First-principles data

At the DFT (PBEsol) level, tetragonal TlCsClI in P4mm, No. 99 shows an elastic constant C33 of 17.97 GPa, an elastic constant C44 of 0.91 GPa and a Poisson's ratio (Hill average) of 0.345.
According to PET-OMat-S (machine-learned potential), MnFeNi2 in I-4m2 has a shear modulus (Hill average) of 91.56 GPa, a Young's modulus (Hill average) of 173.0 GPa, an elastic constant C11 of 144.6 GPa, an elastic constant C12 of 49.89 GPa, an elastic constant C13 of 4.64 GPa and an elastic constant C33 of 88.85 GPa.
At the DFT (PBE) level, tetragonal Lu$_2$Si$_4$TaNbO$_{16}$ in P-4m2, No. 115 (remark: doubtful: it includes the strain energy of another functional's geometry) shows a formation energy of -2.93 eV/atom.
At the PBE0 level, HfSSe in P3m1 shows a theoretical widest gap near the Fermi level of 1.587 eV and a theoretical gap between filled and empty levels of 1.587 eV.